Compound & Case & Functional & Remark & Stable charge with the Fermi level at the VBM of amorphous Al2O3 [e] & Stable charge with the Fermi level at the CBM of amorphous Al2O3 [e] \\
\hline
V_O + F near the interface of a-Al2O3 on a-SiO2 & in the amorphous Al2O3, 2.6 Å away from interface 1 & TASK & one site in one model; shallow levels aren't counted; includes a wider rearrangement of the stack & 1 & -1 \\